Calculated properties

We ran r²SCAN on intermetallic FeAl$_5$ [I4/mcm] and found that its equilibrium crystal shape (ECS) elongation is 1.07, its degree of flatness of the equilibrium particle shape is 1, its weighted surface energy γ̄ (Wulff shape) is 1.37 J/m2, its energy of formation of a 5 nm nanocrystal is 0.063 eV atom⁻¹ and its degree of sphericity of the equilibrium crystal habit is 0.97.
When barium tantalum oxide (BaTa$_4$O$_6$) [P4/mmm] is calculated with r²SCAN, the equilibrium crystal shape (ECS) elongation is 1, the degree of flatness of the equilibrium particle shape is 1.26, the largest {hkl} Wulff area fraction is 37 %, the weighted surface energy γ̄ (Wulff shape) is 1.501 J/m2 and the energy of formation of a 5 nm nanocrystal is -2.502 eV atom⁻¹.